Simulation summary

Calculations on Mg2Pt5Sb (Pbam) with DFT (PBEsol) yield an average DOS within approximately ±0.4 eV of the Fermi level of 0.364 states/eV per atom.

Calculations on the (11-20) ordered InP0.25As0.25Sb0.5 surface (P3m1) (d_slab = 4.4 Å) with DFT (PBEsol) yield a calculated minimum direct band gap of 1.548 eV.

Calculations on a calcium-on-magnesium substitution (CaMg) in Mg3Ir2CuIn3 (P-62m) (sublattice concentration 1/9) with PET-OMat-S (machine-learned potential) yield a substitution energy of -0.13 eV.

With DFT (LDA), we obtain for Bi2SSe2 (C2/m) a Hill-averaged shear modulus G_H of 27.94 GPa, a Young's modulus (Voigt–Reuss–Hill average) of 69.57 GPa and a Poisson's ratio (Voigt–Reuss–Hill average) of 0.245.